Simulation summary

PBEsol on HSE06 geometries predicts that a pair made of substitutional titanium on the aluminum site and substitutional zirconium on the aluminum site (TiAl–ZrAl) in wurtzite AlN (charge +1, spin 1/2, about Cs symmetry, nucleus: Al with 4 N at 1.87 to 1.90 Å, 3.16 Å from the atom with the most spin, mean of 2 alike) (remark: the isotropic part lacks core polarization) has a ²⁷Al isotropic hyperfine coupling constant of 9.47 MHz and a ²⁷Al dipolar hyperfine coupling b (A_∥ = a_iso + 2b) of 0.76 MHz.

PBEsol on HSE06 geometries predicts that substitutional calcium on the aluminum site (CaAl) in alpha-Al₂O₃ in R3̄c (charge 0, spin 1/2, about C1 symmetry, nucleus: Al with 6 O at 1.80 to 2.15 Å, 1.86 Å from the atom with the most spin) (remark: the isotropic part lacks core polarization) has a ²⁷Al isotropic hyperfine coupling constant of -14.5 MHz and a ²⁷Al dipolar hyperfine coupling b (A_∥ = a_iso + 2b) of 0.09 MHz.